First-principles data

At the r²SCAN level, a (110)-oriented surface of monoclinic W<sub>3</sub>Mo<sub>4</sub> [C2/m] (film thickness 12.9 Å) shows an E<sub>surf</sub> of 3.35 J m-2.
At the HSE06 level, a (100)-oriented surface of orthorhombic NiAsS [Pca2<sub>1</sub>] (film thickness 5.6 Å) (remark: doubtful) shows an EA of 5.14 eV.
According to PBEsol, a (100)-oriented surface of tetragonal WZnAl<sub>2</sub> [I-4m2] (film thickness 5.5 Å) has an E<sub>surf</sub> of 2.44 J m-2.
At the LDA level, Ga-site Sn (SnGa) (site 4 of 7) in monoclinic Ga<sub>7</sub>AlP<sub>2</sub>Sb<sub>6</sub> [Cm] (substitution level 1/21) (remark: doubtful) shows a net μ<sub>spin</sub> per cell of 0.382 μ_B and a largest atomic spin magnetic moment of 0.079 μ_B.